Calculated properties

tetragonal RhNi₂Fe (#119) / r2SCAN / μ_0M_s 1.33 T / Fermi-level spin polarization -58 %